First-principles data

The band of the Si-O stretch of O bonded to Mo and Si (mixed with the bend of OH bonded to Si; one mode per cell) at the reacting site before the step O-Mo(NMe2)3* → O-MoH(NMe2)2* + MeN=CH2 (earlier: Mo(NMe2)4 binds at O-H and loses NMe2 as HNMe2) on alpha-cristobalite SiO2 (101) surface carrying 4.9 × 10¹⁴ single silanols/cm² (cell covering 1.6 square nanometres) was studied in r2SCAN+rVV10, where its mean length of the stretching bonds equals 1.597 Å, its Cartesian force constant between the bond's two atoms (along the bond) equals 27.3 eV/Å² and its share of the named motion in the band equals 39 %.